Compound	Space group	Functional	Result
plutonium magnesium beryllium hydride (PuMgBe2H8)	P-3, no. 147	r2SCAN	N(E_F) with SOC 0.13 per eV per atom
calcium zirconium tantalum nitride (Ca3Zr2TaN6)	C2/m, no. 12	r2SCAN	N(E_F) with SOC 0.15 per eV per atom; cohesive energy with SOC 6.14 eV per atom
Nb-Pd-Pt compound NbPd2Pt	Pmmn, no. 59	r2SCAN	N(E_F) with SOC 0.55 per eV per atom
Y3Mg2Pt3In	Amm2	r2SCAN	N(E_F) with SOC 0.66 per eV per atom